Crystal; Space group; Case; Theory; Remark; Result
beta-Ga2O3; C2/m; oxygen vacancy defect neighboring sulfur substituting for oxygen, on the O site with 3 Ga neighbours at a mean 1.91 Å and the O site with 3 Ga neighbours at a mean 1.91 Å, net spin 1 μB at charge +1 and 0 μB at charge 0, in a metastable form at charge 0; DD-r2SCAN; one charge is never the lowest (negative U); "mass-weighted displacement ΔQ between the charge states (+1/0) 5.87 amu^½ Å; largest displacement of an atom between the charge states (+1/0) 0.61 Å"
Si; -; substitutional tellurium dopant neighboring a substitutional aluminum dopant, net spin 0 μB at charge +1 and 1 μB at charge 0; DFT (r2SCAN); depends on the cell's size; "mass-weighted displacement ΔQ between the charge states (+1/0) 0.77 amu^½ Å; largest displacement of an atom between the charge states (+1/0) 0.05 Å"
C on Si's site near the interface of nitrided SiO2 on the polar faces of 4H-SiC; -; 0.9 Å into the amorphous SiO2 from interface 2, the C face, (000-1), of 4H-SiC against nitrided SiO2, at a site bonded to 1 C + 3 O; hybrid DFT (HSE06); "one site in one model; a metastable level; includes a wider rearrangement of the stack; its depth differs with its charge; this method missed its lab check; includes rebonding"; mass-weighted displacement ΔQ between the charge states (-1/-2) 18.4 amu^½ Å
m-HfO2; -; oxygen vacancy defect neighboring nitrogen substituting for oxygen, on the O site with 4 Hf neighbours at a mean 2.20 Å and the O site with 4 Hf neighbours at a mean 2.20 Å, net spin 0 μB at charge -1 and 1 μB at charge -2, in a metastable form at charge -2; DFT (r2SCAN); "the pair isn't bound at some charges; one charge would lose its carrier to a band"; "mass-weighted displacement ΔQ between the charge states (-1/-2) 2.04 amu^½ Å; largest displacement of an atom between the charge states (-1/-2) 0.10 Å"
O vacancy near the interface of amorphous SiO2 on single-layer MoS2; -; 5.5 Å into the amorphous SiO2 from interface 2, at a site bonded to 2 Si; HSE06+D3(BJ); "one site in one model; one charge is only metastable; this method missed its lab check; includes rebonding"; mass-weighted displacement ΔQ between the charge states (+1/0) 9.2 amu^½ Å
alpha-quartz SiO2; P3221; B on Si's site next to P on Si's site, net spin 1 μB at charge -1 and 0 μB at charge -2, in a metastable form at charge -2; HISS; "one charge is never the lowest (negative U); the pair isn't bound at some charges"; "mass-weighted displacement ΔQ between the charge states (-1/-2) 4.35 amu^½ Å; largest displacement of an atom between the charge states (-1/-2) 0.60 Å"
α-Al2O3; R-3c; Cu on Al's site, net spin 1 μB at charge -1 and 0 μB at charge -2; HISS; -; "mass-weighted displacement ΔQ between the charge states (-1/-2) 3.77 amu^½ Å; largest displacement of an atom between the charge states (-1/-2) 0.43 Å"
interstitial Ga near the interface of amorphous SiO2 on amorphous InGaZnO4 (model 2); -; 2.3 Å into the amorphous SiO2 from interface 2, bonded to 4 O at charge +3, bonded to 1 O at charge +1; hybrid DFT (HSE06); "one site in one model; a metastable level; its depth differs with its charge; this method missed its lab check; includes rebonding"; mass-weighted displacement ΔQ between the charge states (+2/+1) 22.6 amu^½ Å
ordered Hf0.5Zr0.5O2; Pc; rhodium substituting for hafnium, net spin 1 μB at charge -2 and 0 μB at charge -3, in a metastable form at charge -2; DFT (r2SCAN); -; "mass-weighted displacement ΔQ between the charge states (-2/-3) 3.20 amu^½ Å; largest displacement of an atom between the charge states (-2/-3) 0.44 Å"
4H-SiC; -; carbon vacancy defect neighboring a silicon-on-carbon antisite defect, on the quasi-cubic site of C and the quasi-cubic site of C, net spin 0 μB at charge +2 and 1 μB at charge +1; DD-r2SCAN; -; "mass-weighted displacement ΔQ between the charge states (+2/+1) 1.77 amu^½ Å; largest displacement of an atom between the charge states (+2/+1) 0.23 Å"
HfSiO4; I41/amd; Sb on Hf's site, net spin 1 μB at charge 0 and 0 μB at charge -1; DD-r2SCAN; one charge is never the lowest (negative U); "mass-weighted displacement ΔQ between the charge states (0/-1) 1.81 amu^½ Å; largest displacement of an atom between the charge states (0/-1) 0.11 Å"
Ge; -; substitutional sulfur dopant neighboring a substitutional bismuth dopant, net spin 0 μB at charge +1 and 1 μB at charge 0; DD-r2SCAN; "it has rearranged away from the named sites; one charge is never the lowest (negative U)"; "mass-weighted displacement ΔQ between the charge states (+1/0) 3.69 amu^½ Å; largest displacement of an atom between the charge states (+1/0) 0.24 Å"